DFT results

Mo2Ru4AgAl [R-3m, No. 166] by BEEF-vdW -> DOS near E_F (about ±0.2 eV) 0.373 states/eV per atom
YAuSn [P6_3mc, No. 186] by WC -> DOS near E_F (about ±0.2 eV) 0.203 states/eV per atom
WTi5N3 [P3m1, No. 156], using the WMo5N3 cell parameters by DFT (PBEsol) -> DOS near E_F (about ±0.2 eV) 0.892 states/eV per atom
Ca2AuAg [P4/mmm, No. 123] by HSE06 hybrid DFT -> DOS near E_F (about ±0.2 eV) 0.586 states/eV per atom, ⟨v_F⟩ 7.370 10⁵ m/s